DFT results

* intermetallic Ca$_2$IrGa$_7$ (P-4m2), 193Ir Mössbauer effect: r2SCAN quadrupole splitting (Ir) -3.15 mm/s, field gradient Vzz (Ir) -20.4 ×10²¹ V/m², field gradient's asymmetry (Ir) 0.00
* Bi2IrZr6 (P-62m, no. 189): r2SCAN field gradient Vzz (Ir) 42.1 ×10²¹ V/m², field gradient's asymmetry (Ir) 0.00, quadrupole coupling size (Ir) 830 MHz, highest NQR line (Ir) 415 MHz, field gradient Vzz (Bi) 1.83 ×10²¹ V/m²